First-principles data

Within r²SCAN+rVV10, a surface Ti atom (bonded to 8 Si, and to Cl of the adsorbate; level with the adsorbate-free surface's top heavy atom; one of 2 alike) beside intact adsorbed SiHCl3 on clean C54-TiSi2(001) slab (surface concentration Γ = 0.64 nm⁻²) (remark: the thin slab distorts; the surface is metastable, as it has a lower form; at best metastable, as a reacted form is lower) is found to have a shortest Ti–Si bond of 2.54 Å, a longest Ti-Si bond distance of 2.84 Å and a surface–adsorbate Ti–Cl bond length of 2.77 Å.